First-principles data

*CH₃C(O)₂CHC(CH)O → *CH₃C(O)₂CHC(C)O + *H over Ir(100)
functional: rev-vdW-DF2
remark: this method missed its lab check
activation barrier from the adsorbed reactant: 0.88 eV

decomposition of CH₃CH₂OH* into CH₃CHOH* and H* over Rh(111) with MeCp preadsorbed at 1.9 × 10¹⁴ cm⁻², 1.57 nm² cell
functional: r2SCAN+rVV10//rev-vdW-DF2
remark: the same calculation in rev-vdW-DF2 missed its lab check on clean surfaces' barriers; the slab's lower magnetic state isn't used; it binds differently on the clean surface; the clean surface's cell may differ in width
energy of the transition state less that on the clean surface, both relative to the gas: 0.13 eV

diamond cubic Si, S-Ge pair (S_Si–Ge_Si), charge +1, spin 1/2, about C3v symmetry, nucleus: Si with 4 Si at 2.35 to 2.36 Å, 3.87 Å from the atom with the most spin, mean of 6 alike
functional: DD-PBE0 on HSE06 geometries
net spin on the atom (in its Voronoi cell): 0.007 electrons

(10-10)-oriented AlN whose outermost Al atoms each carry one OH and whose outermost N atoms each carry one H, Hf atom (in C8H25HfN4; bonded to 4 N, and to 2 O of the surface) of reacted Hf(NMe2)4 (split into C6H18HfN3 (on O) and C2H7N (with H from the slab, with no bond to the surface)), coverage 1.08 per nm²
functional: HSE06 ΔSCF on r2SCAN+rVV10 geometries
remark: not checked against measurements; the surface is metastable, as it has a lower form; other products may be lower; less sure for a transition metal in a compound
core-level Hf 4f7/2 binding-energy shift (relative to Hf bonded to 4 N in gaseous Hf(NMe2)4): -0.56 eV

reaction Ru(EtCp)(dmpd)* → Ru(cyclo[C(CH2CH2)CHCHCHCH])(dmpd)* + H* on Ru(10-11), dmpd: 2,4-dimethylpentadienyl
functional: harmonic transition-state theory on rev-vdW-DF2
remark: this method missed its lab check on barriers; an adsorbate's ring lies on the surface, and has nearly left its metal
log10 of the backward rate constant in s⁻¹ (300 °C, per site at unit coverages): -24.7

the transition state in the aqueous cleavage of the Ge-Ge bond of Ge(GeH3)3-GeH3 (a cluster model of germanium) by acid hydrolysis with H3O⁺, 3 further explicit waters, etchant at 1 mol/L, direct path with no adduct; at this point: Ge-O forms, Ge-Ge breaks and 2 H transfers
functional: ωB97M-V/SMD//B3LYP-D4
Ge-Ge Wiberg bond order (bond to the leaving group): 0.51
intrinsic atomic orbital charge on the central Ge: 0.00 e
intrinsic atomic orbital charge on the leaving Ge: 0.42 e

CdMg₃Te₄ (space group P-43m, cubic), K-for-Cd substitution, an ordered alloy
functional: r2SCAN+rVV10 with HSE06 band edges + a polaron self-interaction correction
remark: not converged with the cell's size; this method missed its lab check on levels
zero phonon line (electron capture at charge 0): 1.85 eV
relaxation energy (electron capture at charge 0): 0.28 eV
mean phonon energy (electron capture at charge 0): 24 meV
classical barrier to nonradiative capture (electron capture at charge 0): 2.25 eV
emission width at 300 K (electron capture at charge 0): 0.29 eV

NbBr₅* → NbBr₄* + Br* on the Si-terminated NbSi₂(10-12) surface with 3.3 N(CH₃)₂/nm² preadsorbed, 1.53 nm² cell
functional: optB88-vdW//rev-vdW-DF2
remark: the same calculation in rev-vdW-DF2 missed its lab check on clean surfaces' barriers; the saddle has no imaginary mode on a rigid slab; the search may have missed a lower arrangement of the layer
energy of the transition state relative to the gas-phase reactant: -2.41 eV
energy of the transition state less that on the clean surface, both relative to the gas: 0.19 eV